Calculated properties

crystal & case & functional & remark & mean energy of the Cu d level in the valence band (above the valence band edge) [eV] & bottom of the Cu d level in the valence band (above the valence band edge) [eV] & top of the Cu d level in the valence band (above the valence band edge) [eV] & filling of the Cu d level in the valence band [%] & share on Cu of the Cu d level in the valence band [%] \\
\hline
CdTe (F-43m) with Cu on 3.12% of the Cd sites (4.5×10²⁰ cm⁻³) & periodic array of neutral dopants, at the undoped r2SCAN+rVV10 lattice, no spin-orbit coupling & DFT (r2SCAN) & not checked against measurements & -0.32 & -0.53 & -0.27 & 100 & 30 \\